DFT results

## Ag₂Se₃Si(100) slab in Cmc2₁, 6.0 Å slab
HSE06 results
theoretical minimum vertical band gap: 2.590 eV

## Y6In2C in Fm-3m, (111) surface, 5.6 Å film
PBEsol results
E_surf: 1.09 J m⁻²

## Al₅La₃Ni in P31m, substitutional Sn on the Al site (SnAl) (9-fold site), substituted fraction x = 1/15
SevenNet-l3i5 (machine-learned potential) results
ΔE_sub: -0.55 eV

## hexagonal gadolinium oxysulfide(101̄1) slab, 5.9 Å slab
HSE06 results
remark: doubtful: it includes the strain energy of another functional's geometry
E_surf: 1.66 J m⁻²

## Zr4Pt4SnGeSi2 in Pm
r2SCAN results
hole effective mass (harmonic mean over directions): 0.439 m_e
Hill shear modulus: 68.73 GPa
E_Hill: 180.0 GPa
mixing energy relative to Zr₂Pt₂GeSi and Zr₂Pt₂SnSi in the R3m structure: 5.526 meV/atom
νH: 0.310
longitudinal wave speed cL in a polycrystal: 5.060 km/s

## Y2Co2Zn in P4/mbm, Al substituting for Zn, 1 in 6
HSE06 results
remark: doubtful: it relaxed to a cell whose proportions differ from the given one's by over 8%
ΔE_sub: -11.05 eV

## GaHfMn₄ in F4̄3m, substitutional Ge on the Ga site (GeGa), substituted fraction x = 1/4
PBEsol+DMFT results
remark: doubtful: the result may owe much to the strain of another method's geometry
largest persistent d-electron local moment in the paramagnet: 1.481 Bohr magnetons
maximum instantaneous local moment of a d shell: 2.506 Bohr magnetons

## B₂Fe₃(101) slab in P4/mbm, 7.5 Å slab
LDA results
remark: doubtful: it includes the strain energy of another functional's geometry
E_surf: 3.59 J m⁻²

## B₂Fe₅Si in Fmmm, substitutional Pd on the Fe site (PdFe) (4-fold site), substituted fraction x = 1/20
HSE06 results
density of states within about 0.4 eV of the Fermi energy: 0.279 states/eV per atom
spin polarisation in the vicinity of the Fermi level: -26.12 %
net spin magnetisation per cell: 50.28 Bohr magnetons
maximum local spin moment: 2.959 Bohr magnetons

## B₄Hf₅Nb in P4/m
LDA results
density of states within about 0.4 eV of the Fermi energy: 0.758 states/eV per atom

## FeO₆Sr₂Ta(010) slab in P2₁/c, 8.4 Å slab
r2SCAN results
remark: not the ground state
VBM depth below vacuum: 5.27 eV

## TiMo3Te8 in Cm, I substituting for Te (site 1 of 4), 1 in 16
LDA results
remark: doubtful: it includes the strain energy of another functional's geometry
ΔE_sub: -0.80 eV

## Ba3Ga2, (110) film, about 12 Å thick, with Ca for the outermost Ba
HSE06 results
density of states within about 0.2 eV of the Fermi energy: 0.606 states/eV per atom

## CN₂Zr₃ in P6̄m2, substitutional Si on the C site (SiC), substituted fraction x = 1/6
r2SCAN results
density of states within about 0.4 eV of the Fermi energy: 0.263 states/eV per atom

## MnSe₈Ti₄ in I4̄m2
HSE06 results
density of states within about 0.4 eV of the Fermi energy: 0.208 states/eV per atom
spin polarisation in the vicinity of the Fermi level: 94.60 %
maximum local spin moment: 4.320 Bohr magnetons

## F₅MnRb₂ in P4/mmm
LDA+U results
remark: not the ground state
volume per atom: 17.0 Å^3/atom